Calculated properties

With M11-L, we obtain for ZnAg2Pt6 in Fmmm, No. 69 (+3.6% biaxial strain in the (001) plane) a density of states within about 0.2 eV of the Fermi level of 0.511 states/eV per atom.